Calculated properties

PET-OMat-S (machine-learned potential) gives a nanosheet of Mo₄Se₃STe₄ a mean in-plane Young's modulus of the sheet of 82.03 N/m.
PET-OMAD-S (machine-learned potential) gives a sheet of Ga6TeSe2S3 a mean in-plane Young's modulus of the sheet of 67.17 N/m.
DFT (PBE) predicts that a nanosheet of Si₃GeC₄ has a mean in-plane Young's modulus of the sheet of 155.7 N/m.
CHGNet 0.3.0 (machine-learned potential) gives a nanosheet of boron monophosphide a mean in-plane Young's modulus of the sheet of 95.53 N/m.
PET-MAD-S 1.6 (machine-learned potential) predicts that a nanosheet of aluminium monoselenide has a mean in-plane Young's modulus of the sheet of 76.17 N/m.
DFT (PBEsol) gives a sheet of Ga2TeSe a mean in-plane Young's modulus of the sheet of 64.06 N/m.